Calculated properties

crystal & space group & system & method & result & observed \\
\hline
Pb2WO5 & C2/m & - & r2SCAN+rVV10 & bulk modulus 40 GPa & - \\
monoclinic GeP & - & Si at an interstitial site & the study of a defect (r2SCAN+rVV10, against HSE06's band edges) & defect formation energy for a midgap Fermi level, minimized over the allowed atomic chemical potentials 2.13 eV; ΔEf of the interstitial (EF at mid-gap, μ of the pure element) 1.70 eV & - \\
La₃Ir₂(101̄1) & #148 & - & r2SCAN & surface energy γ 0.76 J/m² & - \\
Nd3IrSi2 & Pnma & (201) surface & r2SCAN & surface energy γ 1.03 J/m² & - \\
rhombohedral Cr₂Se₃ & - & - & r2SCAN & E_f -0.83 eV atom⁻¹ & Cr2Se3 (γ): formation enthalpy = -0.5114 eV/atom (298.15 K, from Gibbs energy at 453 K and calorimetric entropies, electrochemical cell) \\
LaAu₂AlGe & #129 & neutral Al-site vacancy, Al-rich & r2SCAN & formation enthalpy 2.28 eV & - \\
(NF4)(BF4) & Pbcm & - & r2SCAN+rVV10 & bulk modulus 20 GPa & - \\
wolframite-type ScTaO₄ & - & - & derived from HSE06, and from the study of self-trapping (r2SCAN, with the carrier's self-interaction removed), with any spin-orbit correction & computed band gap (including any spin-orbit correction) minus the self-trapped hole level depth 4.07 eV & - \\